Simulation summary

At the WC level, TaNbCN (P-6m2) shows a volume of 11 Å3/atom.

According to r2SCAN+D4, RbCl2 (I4/mmm) has a static relative permittivity of 9.